## low-density amorphous InGaZnO<sub>4</sub> (5.53 g/cm³), O atom (neighbours Ga at 1.94 Å (which has 5 O), Zn at 2.01 Å (4 O), In at 2.12 Å (5 O), In at 2.20 Å (5 O); 3.3 Å from the defect) at interstitial H (charge -1; as H on metal; nearest metals Zn at 1.6 Å, Zn at 1.7 Å, In at 3.2 Å, In at 3.4 Å and Zn at 3.4 Å)
LAK ΔSCF on r²SCAN geometries results
remark: not checked against measurements; a learned potential made the glass; usually not the lowest form at this charge; without the cell's charged background, about 0.2 eV higher per unit of positive charge
O 1s core-level binding energy shift relative to the O average in the defect-free film: -0.07 eV

## C<sub>2</sub>H<sub>6</sub> on the fully Si–OH terminated 4H-SiC(0001) surface, coverage 1.02 per nm², intact
HSE06-D3//r²SCAN+rVV10 results
remark: not checked against measurements; an idealized termination
adsorption energy (negative if bound): -0.21 eV

## polar orthorhombic (Pca21) HfO2 with Mn on 6.25% of the cation sites and compensating vacancies on 3.12% of the O sites, stress-free, one quasi-random Hf30Mn2O62 cell
r²SCAN results
remark: not checked against measurements
Hill bulk modulus, B<sub>H</sub>: 206 GPa
G<sub>H</sub>: 103 GPa

## clean NiSi(010) slab (Miller indices referred to the Pnma cell with b shortest), surface Si atom (bonded to 4 Ni and Si, and to O of the adsorbate; 0.1 Å above the adsorbate-free surface's top heavy atom) beside adsorbed atomic O, coverage 0.89 per nm²
r²SCAN ΔSCF on r²SCAN+rVV10 geometries results
remark: its lab check passed, but had no case like this; the thin slab distorts; the surface is metastable, as it has a lower form; a bond of the surface opens
Si 2p3/2 core-level binding energy relative to E<sub>F</sub> (calibrated against one experimental peak): 99.89 eV
Si 2p3/2 binding energy shift relative to the substrate peak: 0.32 eV
Si 2p3/2 core-level shift excluding final-state screening, relative to the same line of the substrate: 0.19 eV
core-hole screening contribution to the Si 2p3/2 BE shift relative to the substrate signal: 0.13 eV

## O interstitial in amorphous In-Zn-O (In:Zn = 1:1), at a site where it rests at charge 0 as a peroxide ion, with O bonded to Zn at 2.04 Å, In at 2.21 Å, Zn at 2.27 Å, and O bonded to Zn at 2.07 Å, In at 2.17 Å, Zn at 2.28 Å
HISS results
remark: a learned potential made the glass; not checked against measurements, and a related check on crystals missed; a single hole may be bound too weakly; one site in one model
(0/-) thermodynamic transition level below the conduction band edge: 0.75 eV
(-/2-) thermodynamic transition level below the conduction band edge: 1.05 eV
(0/-) thermodynamic transition level above the valence band edge: 2.08 eV
(-/2-) thermodynamic transition level above the valence band edge: 1.78 eV

## gas-phase reaction SiMe2(NMe2)2 → SiHMe2(NMe2) + MeN=CH2
PBE0-D3(BJ) results
remark: not checked against measurements
enthalpy of activation, ΔH‡, at T = 298 K for one step: 317.9 kJ/mol
entropy of activation at 298 K and 1 bar (one step): -9 J/(mol K)

## amorphous Si<sub>3</sub>N<sub>4</sub> with NH<sub>2</sub> and NH surface densities of 4.3 and 4.3 nm⁻², respectively, I atom (bonded to Hf; one of 4 alike) of intact adsorbed HfI4, coverage 0.86 per nm²
PBEsol ΔSCF on r²SCAN+rVV10 geometries results
remark: not checked against measurements; one small patch, and a learned potential made the glass; the surface is metastable, as it has a lower form; at best metastable, as a reacted form is lower
ΔE<sub>B</sub>(I 3d5/2) relative to Hf-bonded I in HfI<sub>4</sub> gas: -3.25 eV

## hydroxylated monoclinic HfO2(-111), with 2.3 terminal OH and 2.3 bridging OH per nm², N atom (in C2H7N, which has no bond to the surface; bonded to H and 2 C; donating an H bond to O) of reacted Zr(NMe2)4 (split into C6H18N3Zr (on Hf and O) and C2H7N (with H from the slab, with no bond to the surface)), coverage 0.76 per nm²
r²SCAN on r²SCAN+rVV10 geometries results
remark: other products may be lower
ground-state partial charge on N from Bader analysis: -1.18 e
final-state Bader charge of N, including the core-hole charge: -1.17 e
adsorbate Bader electron gain in the core-hole state (overstates charge transfer): 0.09

## Ru(acac) adsorbed on Al-terminated RuAl(100), acac: acetylacetonate
optB88-vdW//rev-vdW-DF2 results
remark: the same calculation in rev-vdW-DF2 missed its lab check
ΔE<sub>f</sub> [Ru(s), CH<sub>4</sub>(g), H<sub>2</sub>O(g), H<sub>2</sub>(g) reference]: 3.61 eV

## two-step thermal ALD of Mo on Mo(321) (first CpMo(CO)2(NO), then HCOOH), doses: 10 Pa for 2 s then 100 Pa for 10 s, with 5 s purges
a mean-field microkinetic model on optB88-vdW//rev-vdW-DF2 (worse than guessing on published processes) results
remark: this model missed its lab check; every site acts as a step edge in the model; the model has no sink for the precursor's carbon, so any that stays limits growth; no sign that the precursor is stable; saturation is unsure, as dense layers rebuild the surface
T<sub>max</sub> of the ALD window (temperature scan from 50 to 400 °C): 400 °C

## a 5-layer stack of WS2 in AbA BcB AbA BcB AbA stacking, sites lettered from the bottom, anions in capitals
HSE06 on r²SCAN+rVV10 geometries results
remark: not checked against measurements
CB edge position (K point) vs. top vacuum level: -3.805 eV
fraction of the CBM probability density in layer 1 from the bottom: 0.00 %
fraction of the CBM probability density in layer 2 from the bottom: 0.00 %
fraction of the CBM probability density in layer 3 from the bottom: 100 %
fraction of the CBM probability density in layer 4 from the bottom: 0.00 %
fraction of the CBM probability density in layer 5 from the bottom: 0.00 %

## gaseous Pt(OH)2, name: dihydroxoplatinum
binary-encounter-Bethe (BEB) theory on Hartree-Fock orbitals with an ωB97M-V threshold results
remark: not checked against measurements; its ionization threshold is unsure; Hartree-Fock's electronic state may differ from DFT's; a ground state's spin is unsure
total cross section for ionization by electron impact at 10 eV: 0.0144 Å²
total cross section for ionization by electron impact at 12 eV: 0.148 Å²
total cross section for ionization by electron impact at 15 eV: 0.856 Å²
total cross section for ionization by electron impact at 20 eV: 2.59 Å²
total cross section for ionization by electron impact at 30 eV: 5.34 Å²
total cross section for ionization by electron impact at 50 eV: 7.83 Å²

## gaseous Te(SiH3)Cl, name: chloro(silyl)tellurium
r²SCAN-D4//ωB97X-D3(BJ) results
remark: not checked against measurements
vertical IP: 8.51 eV
AIE: 8.35 eV
EA_v: 0.93 eV
adiabatic electron affinity: 2.02 eV
vertical detachment energy of the anion: 3.03 eV

## one additional O atom incorporated in an amorphous W<sub>2</sub>C matrix, in one cell, at the highest saddle of the easiest endless path, with nearby atoms W 1.91, W 1.93, W 1.96 Å away
r²SCAN results
remark: a learned potential made the glass
imaginary vibrational frequency of O in the fixed host (lowest of three modes): 302 cm⁻¹
frequency of the second-lowest of the three oxygen vibrational modes with the host held fixed: 661 cm⁻¹
oxygen vibrational wavenumber in the fixed host (highest of three modes): 782 cm⁻¹

## fragmentation of gaseous SiCl<sub>3</sub>(NH<sub>2</sub>) into SiCl<sub>3</sub> and NH<sub>2</sub>⁻ upon electron capture
ωB97M-V//ωB97X-D3(BJ) results
remark: not checked against measurements
0 K thermochemical limit for the reaction: 4.07 eV

## the gas-phase dissociative electron attachment e⁻ + WF3(OH) → WF3 + OH⁻
PBE0-D3(BJ)//ωB97X-D3(BJ) results
remark: not checked against measurements; a ground state's spin is unsure
0 K thermochemical limit for the reaction: 2.79 eV

## gaseous Zn(dmae)⁺, singlet, cation of: (2-dimethylaminoethoxo)zinc
ωB97X-D3(BJ) results
remark: the ion is at best metastable
charge on the Zn atom from Hirshfeld population analysis (HPA): 0.81 e
Hirshfeld charge on the 2-dimethylaminoethoxo ligand: 0.19 e

## amorphous In-Ga-Zn oxide (In:Ga:Zn = 2:1:3), O atom (bonded to 2 In and 1 Ga at 1.85 to 2.34 Å), defect-free, quenched sample 1
HSE06 on r²SCAN geometries results
remark: such values missed their lab check; a learned potential made the glass
nuclear quadrupole coupling constant C_Q of ¹⁷O: -5.26 MHz

## neutral Sc atom interacting with a neutral Br atom in vacuum, lowest electronic state found, head-on collision, by centre-of-mass energy
scalar-relativistic CCSD(T) results
remark: not checked against measurements; less sure, as one determinant describes the pair poorly
r<sub>min</sub>(E = 100 eV): 1.054 Å

## bare ruthenium(0001), MoCl5 adsorbed on a full inhibitor layer of 3-hexyne (bound by hexyne → C6H9* + ½ H2; 3.2 per nm²), 1.57 nm² cell
transition-state theory on rev-vdW-DF2//r²SCAN+rVV10 results
remark: not checked against measurements; each molecule is taken to wait as the bound ion; the adsorbed precursor is ionized, so this holds only at about one per cell; with estimated vibrations
Arrhenius activation energy of molecular desorption at 400 °C: 1.14 eV
log10 of the molecular desorption rate constant in s⁻¹ at 250 °C: 5.8
log10 of the molecular desorption rate constant in s⁻¹ at 400 °C: 8.3
log10 of the molecular desorption rate constant in s⁻¹ at 550 °C: 9.9

## Al<sub>2</sub>O<sub>3</sub> (amorphous) on MoS<sub>2</sub> (monolayer), O dangling bond (backed by two Al) with added H (charge 0; 1.7 Å into the amorphous Al2O3 from the interface; nearest its centre are H at 0.5 Å, O at 0.5 Å and Al at 2.2 Å) in a stack
PBEsol on HSE06+D3(BJ) geometries results
remark: atoms' shifts narrowly missed their lab check; one small model of the interface; includes a wider rearrangement of the stack
defect-induced O 1s BE shift in the initial-state approximation (one atom, 0.5 Å from the defect center): -0.25 eV
defect-induced initial-state Al 2p binding-energy shift for one atom 2.2 Å from the defect center (lower-valued of 2 site types at that distance): -0.50 eV
initial-state Al 2p core-level shift (CLS) in binding energy due to the defect for a single atom at 2.2 Å from its centre (higher in value of 2 inequivalent sites there): 0.20 eV
defect-induced O 1s BE shift in the initial-state approximation (one atom, 2.7 Å from the defect center): 0.12 eV
defect-induced O 1s BE shift in the initial-state approximation (one atom, 2.8 Å from the defect center): 0.80 eV
defect-induced O 1s BE shift in the initial-state approximation (one atom, 3.0 Å from the defect center): 0.03 eV

## intermetallic CaSn in Cmcm, r2SCAN structure, axes c < a < b
r²SCAN+SOC + Boltzmann transport with a constant relaxation time results
remark: the same calculation in r2SCAN missed its lab check on Hall coefficients for a constant mean free path; a component's sign depends on the scattering that is assumed
low-field Hall coefficient R<sub>0</sub> for H ∥ a at T = 295 K: -8.29 ×10⁻¹⁰ m³/C
low-field ordinary Hall constant at 295 K for a field applied along the b direction (positive if hole-like): 7.65 ×10⁻¹⁰ m³/C
weak-field ordinary Hall constant at 295 K for a c-axis field (positive if hole-like): 0.731 ×10⁻¹⁰ m³/C
orientation-averaged normal Hall coefficient at 295 K (low field, negative for n-type conduction): 0.032 ×10⁻¹⁰ m³/C

## amorphous SiO<sub>2</sub> with 4.1 OH/nm², acetone adsorbed, 1.45 nm² cell
HSE06-D3(BJ)//r²SCAN+rVV10 results
remark: not checked against measurements; one patch of a glass that a learned potential made; the slab has a lower form
E<sub>ads</sub> of the molecule (negative = bound): -1.20 eV

## gas-phase ion-pair formation e⁻ + iPr → CMe2⁺ + H⁻ + e⁻, parent molecule: isopropyl radical
CCSD(T)//ωB97X-D3(BJ) results
remark: not checked against measurements
0 K thermochemical limit for the reaction: 11.32 eV